Computed values

compound	space group	functional	result
RuCa2SbO6	P2_1/c	r2SCAN	max. atomic-sphere spin moment ms 0.62 μB; energy of the lowest competing magnetic order relative to the lowest altermagnetic order -1.0 meV per magnetic atom
NiSbO2	R-3m	r2SCAN+U	max. atomic-sphere spin moment ms 1.67 μB